{"compound": "hydroxyl-terminated wurtzite ZnO(0001) with bridging OH at a surface density of 5.6 nm⁻²", "system": "Si atom (bonded to H and 3 Cl, and to O of the surface) of intact adsorbed SiHCl3, surface concentration Γ = 0.92 nm⁻²", "method": "r²SCAN+rVV10", "remark": "the slab has an unscreened polarization field; at best metastable, as a reacted form is lower; a bond of the surface opens", "r(Si-H) [Å]": 1.47, "shortest Si-Cl bond distance [Å]": 2.19, "longest Si–Cl bond length [Å]": 2.24, "Si–O bond length to the surface [Å]": 1.71, "vertical position with respect to the top non-H surface atom prior to adsorption [Å]": 1.8}
{"compound": "hydroxylated anatase TiO2(001) at a terminal OH coverage of 4.7 nm⁻²", "system": "Si atom (in C4H13N2Si; bonded to H and 2 N, and to O of the surface) of the adsorbed product of the step O-H* + SiH(NMe2)3 → O-SiH(NMe2)2* + HNMe2, surface concentration Γ = 0.78 nm⁻²", "method": "r²SCAN+rVV10", "remark": "the real surface's full reconstruction is left out; the product may have lower forms", "r(Si-H) [Å]": 1.48, "shortest Si-N bond distance [Å]": 1.70, "longest Si–N bond length [Å]": 1.76, "Si–O bond length to the surface [Å]": 1.64, "vertical position with respect to the top non-H surface atom prior to adsorption [Å]": 1.7}
{"compound": "Ru(0001) surface with a 1/4 ML p(2×2) oxygen adlayer in hcp hollow sites", "system": "Si atom (bonded to H and 2 N, and to 2 Ru of the surface) of intact adsorbed SiH2(NEt2)2, surface concentration Γ = 0.57 nm⁻²", "method": "r²SCAN+rVV10", "remark": "partly dissociated, with a bond stretched by over 18%; at best metastable, as a reacted form is lower; a bond of the surface opens", "r(Si-H) [Å]": 1.69, "shortest Si-N bond distance [Å]": 1.71, "longest Si–N bond length [Å]": 1.80, "distance from Si to the nearest surface Ru atom [Å]": 2.31, "longest Si–Ru bond length to the surface [Å]": 2.42, "vertical position with respect to the top non-H surface atom prior to adsorption [Å]": 0.8}
{"compound": "clean β-Si3N4(0001) surface", "system": "surface Si atom (bonded to H and 3 N; 0.2 Å below the adsorbate-free surface's top heavy atom) beside reacted AsH3 (split into AsH (on N and Si), H (on Si) and H (on N)), surface concentration Γ = 0.67 nm⁻²", "method": "r²SCAN+rVV10", "remark": "the surface is metastable, as it has a lower form; other products may be lower", "r(Si-H) [Å]": 1.46, "shortest Si-N bond distance [Å]": 1.72, "longest Si–N bond length [Å]": 1.79}
{"compound": "uncovered (0001) face of cobalt", "system": "Si atom (in SiH; bonded to H, and to 3 Co of the surface) of the adsorbed product of the step SiH2* → SiH* + H* (earlier: SiH4 dissociates at its bond to H, then the fragment gives H to the face), surface concentration Γ = 1.19 nm⁻²", "method": "r²SCAN+rVV10", "remark": "the product may have lower forms", "r(Si-H) [Å]": 1.49, "Si–Co bond length to the surface [Å]": 2.21, "vertical position with respect to the top non-H surface atom prior to adsorption [Å]": 1.8}